Calculations on Pb replacing Cu at the Σ5 [001](210) symmetrical tilt boundary of fcc Cu (Pb at one atom per 0.14 nm² of GB, loading along the GB normal at 0 K, no Poisson relaxation, 30-site bicrystal cell, narrowest dimension 3.6 Å, GB separation 12 Å, strain from clean bicrystal length L0, σ > 0 in tension) with r²SCAN (remark: not fully relaxed) yield a normal stress at 24% strain of 5.9 GPa and a normal stress at 27% strain of 6.1 GPa.